Calculated properties

We ran DFT-PBEsol on Sr2Al2O5 (#123) and found that its lowest optical phonon at the zone centre (negative if imaginary) is 129.7 cm⁻¹, its onset of strong absorption (10 per μm) is 4.365 eV, its reflectance at 589 nm is 11.64 %, its refractive index at 589 nm is 2.035, its extinction coefficient at 589 nm is 0.000 and its refractive index at 193 nm is 2.314. When In5As2Sb3 (Immm) is calculated with SevenNet-0 (machine-learned potential), the lowest optical phonon at the zone centre (negative if imaginary) is -33.27 cm⁻¹. When PbN3Cl (#11) is calculated with PET-OMAD-S (machine-learned potential), the lowest optical phonon at the zone centre (negative if imaginary) is 28.99 cm⁻¹. We ran rVV10 on HfCr4Al3 (P4/mmm) and found that its lowest optical phonon at the zone centre (negative if imaginary) is 96.92 cm⁻¹. When carbon bisulfide (CS2) (#62) is calculated with MACE-MPA-0+D3(BJ) (machine-learned potential) (remark: doubtful: it relaxed to a cell whose proportions differ from the given one's by over 8%), the lowest optical phonon at the zone centre (negative if imaginary) is 39.68 cm⁻¹. When Nb5Sn (#65) is calculated with DFT-HSE06, the lowest optical phonon at the zone centre (negative if imaginary) is 96.42 cm⁻¹. When Pt4CoNi5 (#123) is calculated with DFT-PBEsol, the lowest optical phonon at the zone centre (negative if imaginary) is 51.42 cm⁻¹. When C10H9NO2 (#4) is calculated with PET-OMAD-S+D3(BJ) (machine-learned potential), the lowest optical phonon at the zone centre (negative if imaginary) is -126.6 cm⁻¹.